First-principles data

At the RPBE at r2SCAN's lattice level, P on Si's site next to a vacancy of Si in 4H-SiC (space group P63mc) (4H polytype, charge -3, Cs symmetry, local vibrational mode: the highest of 3 found about its light atoms, mainly a stretch of C-P) (remark: the defect has a further local mode, which wasn't calculated) shows a harmonic frequency of 1018 cm⁻¹. At the GGA-PBEsol level, the band of the Mo-O stretch of O bonded to two Al and Mo (mixed with the Al-O stretch of OH bonded to two Al; Al-O stretch of O bonded to two Al and Mo; one mode per cell) at the reacting site after the step O-H* + MoOCl4 → O-MoOCl3* + HCl on hydroxylated α-Al2O3(0001), with 15.3 bridging OH per nm² (1.4 nm² cell) (remark: such values missed their lab check in r2SCAN+rVV10; the product may have lower forms; less sure, as it couples to atoms that were held) shows a harmonic vibrational frequency of 732 cm⁻¹. According to rev-vdW-DF2, the band of the bend of IrH bonded to 9 Ir and Si (mixed with the rock of SiH2 bonded to three Ir; symmetric Ir-Si stretch of SiH2 bonded to three Ir; 2 modes per cell) at the reacting site before the step SiH3* → SiH2* + H* (earlier: SiH4 dissociates at its bond to H) on bare Ir(111) (1.0 nm² cell) (remark: such values missed their lab check in r2SCAN+rVV10; one H had left the Si atom beforehand, which the equation doesn't show) has an ω_harm (intensity-weighted mean) of 362 cm⁻¹. According to r2SCAN+rVV10, the band of the torsion of OH bonded to Hf (the lower in wavenumber of 2 such; one mode per cell) at the reacting site before the step O-Hf(C5H5)(OH)2* + H2O → O-Hf(OH)3* + CpH (earlier: HfCp(NMe2)3 binds at O-H and loses NMe2 as HNMe2, then H2O replaces the grafted group's NMe2 with OH, releasing HNMe2 (twice)) on α-cristobalite SiO2(101) surface with 4.9 single silanol groups per nm² (1.6 nm² surface cell) (remark: such values missed their lab check in r2SCAN+rVV10; less sure, as it couples to atoms that were held) has a harmonic vibrational frequency of 471 cm⁻¹ and a harmonic vibrational frequency upon H-to-D isotopic substitution of 351 cm⁻¹. According to r2SCAN+rVV10, the band of the symmetric Mo-C stretch of CH2 bonded to C and three Mo (mixed with the skeletal bend at CH2 bonded to C and three Mo; skeletal bend at Mo bonded to C and 10 Mo; one mode per cell) at the reacting site before the step Et* + H* → C2H6 (earlier: C2H6 dissociates at a bond to H) on clean Mo(110) (1.1 nm² surface cell) (remark: such values missed their lab check in r2SCAN+rVV10) has a harmonic vibrational frequency of 434 cm⁻¹ and a harmonic vibrational frequency upon H-to-D isotopic substitution of 402 cm⁻¹. At the PBEsol at r2SCAN's lattice level, C incorporated on the O sublattice neighboring N incorporated on the O sublattice in ordered Hf0.5Zr0.5O2 (space group #7) (polar orthorhombic phase, Hf and Zr in alternate (001) planes, charge -1, at a 4-fold site of O and a 3-fold site of O, C1 symmetry, local vibrational mode: the only one, mainly a stretch of N-C) (remark: its lab check passed, but had no case like this) shows a harmonic frequency of 875 cm⁻¹. At the rev-vdW-DF2 level, the band of the Mo-N stretch of N bonded to Mo and Si (mixed with the Si-N stretch of N bonded to Mo and Si; twist of NH2 bonded to two Si; one mode per cell) at the reacting site after the step N-H* + MoF6 → N-MoF5* + HF on (0001) surface of β-Si3N4 bearing 6.0 NH2 and 6.0 NH per square nanometer (1.5 nm² surface cell) (remark: such values missed their lab check in r2SCAN+rVV10; other bonds also changed, which the equation doesn't show; the product may have lower forms) shows a harmonic vibrational frequency of 1069 cm⁻¹. According to GGA-PBEsol, the band of the skeletal bend at Mo bonded to Cl, two O and S (one mode per cell) at the reacting site after the step S-H* + MoO2Cl2 → S-MoO2Cl* + HCl on (2×1)-reconstructed Ge(100) surface with each dimer capped by one SH and one H and all SH on the same side of the row (1.3 nm² surface cell) (remark: the product may have lower forms) has a harmonic vibrational frequency of 302 cm⁻¹. At the r2SCAN+rVV10 level, a gain peak (mostly the bend of OH bonded to two Hf) in the infrared difference spectrum (after less before, reacting groups only, field normal to the surface, 20 cm-1 line width) of the step O-HfCl3* + H2O → O-HfCl2(OH)* + HCl (earlier: HfCl4 binds at O-H and loses Cl as HCl) on amorphous HfO2 with 6.7 OH per nm² (1.2 nm² cell) (remark: such values missed their lab check in r2SCAN+rVV10; one small patch, and a learned potential made the glass; the product may have lower forms) shows a harmonic vibrational frequency of 1298 cm⁻¹. At the rev-vdW-DF2 level, the band of the O-H stretch of OH bonded to Ga (one mode per cell) at the reacting site after the step O-SiH2(NEt2)* + H2O → O-SiH2(OH)* + HNEt2 (earlier: SiH2(NEt2)2 binds at O-H and loses NEt2 as HNEt2) on a-InGaZnO4 (6.9 OH/nm²) (1.2 nm² surface cell) (remark: such values missed their lab check in r2SCAN+rVV10; one small patch, and a learned potential made the glass; the product may have lower forms) shows a harmonic vibrational frequency of 3670 cm⁻¹. According to r2SCAN+rVV10, the band of the Si-H stretch of SiH bonded to three Si (5 modes per cell) at the reacting site before the step Si-H* + Hf(MeCp)2Me(OMe) → Si-Hf(MeCp)2(OMe)* + CH4 on H-passivated Si(100)-2×1 surface made up of H–Si–Si–H dimers (1.2 nm² surface cell) has an ω_harm (intensity-weighted mean) of 2158 cm⁻¹, an anharmonic frequency (Morse estimate) of 2077 cm⁻¹ and a harmonic vibrational frequency upon H-to-D isotopic substitution of 1552 cm⁻¹. At the RPBE at r2SCAN's lattice level, Li on Ga's site next to Si on Ga's site in beta-Ga2O3 (space group C2/m) (charge +1, at a 4-fold site of Ga, C1 symmetry, local vibrational mode: the 2nd highest of 3, mainly a stretch of O-Si) (remark: its lab check passed, but had no case like this; may lie within the host's longitudinal optical band) shows a harmonic frequency of 842 cm⁻¹. According to GGA-PBEsol, the band of the antisymmetric deformation of CH3 bonded to N (mixed with the umbrella of CH3 bonded to N; the higher in wavenumber of 2 such; 2 modes per cell) at the reacting site before the step SiMe3* → SiMe2* + Me* (earlier: SiMe3(NMe2) dissociates at its bond to NMe2) on clean Ru(0001) (1.0 nm² surface cell) (remark: such values missed their lab check in r2SCAN+rVV10) has an ω_harm (intensity-weighted mean) of 1427 cm⁻¹. At the PBEsol at r2SCAN's lattice level, N incorporated on the O sublattice neighboring Ti incorporated on the Mg sublattice in MgO (magnesium monoxide) (charge +1, C4v symmetry, local vibrational mode: the only one, mainly a stretch of Ti-N) (remark: its lab check passed, but had no case like this) shows a harmonic frequency of 809 cm⁻¹. According to rev-vdW-DF2, the band of the Ga-N stretch of NH2 bonded to Ga (2 modes per cell) at the reacting site before the step N-H* + SiMe3(NMe2) → N-SiMe3* + HNMe2 on GaN(10-10) passivated with one NH2 group on every outermost Ga and one H atom on every outermost N (1.0 nm² surface cell) has an ω_harm (intensity-weighted mean) of 574 cm⁻¹. According to RPBE at r2SCAN's lattice, Si incorporated on the Y sublattice neighboring an O vacancy in cubic yttrium sesquioxide (space group #206) (charge +2, C1 symmetry, local vibrational mode: the highest of 4) (remark: its lab check passed, but had no case like this) has a harmonic frequency of 767 cm⁻¹. According to PBEsol at r2SCAN's lattice, interstitial H in hexagonal La2O3 (space group P-3m1) (charge -1, D3d symmetry, local vibrational mode: the 3rd highest of 3, mostly of atoms other than the defect's H) (remark: its lab check passed, but had no case like this; may lie within the host's longitudinal optical band) has a harmonic wavenumber for a supercell of 70 lattice sites with single-k-point sampling of 547 cm⁻¹.